Calculated properties

crystal  space group  case  method  remark  result
Pt4Cu2ZnAl  #65  (011) surface  r²SCAN  on (011), O next to Al, H to Pt  dissociation barrier of adsorbed H2O (r2SCAN) 0.45 eV; r2SCAN saddle-point energy for H2O dissociation -0.23 eV
Li47TcO23N  #6  -  r²SCAN  -  cell volume per atom 7.8 Å³/atom
CrV5F24  #2  -  r²SCAN+rVV10  -  cell volume per atom 11.9 Å³/atom
ScGeTe3  #148  -  TASK  -  calculated band gap 1.07 eV